Simulation summary

LaOBiS2 (P4/nmm), +1.5% uniaxial strain along [110], other dimensions held; PBE+D3(BJ); electron effective mass m* 0.25 m0
CoRuCu (#156); SCAN; net spin moment 0.69 μB per atom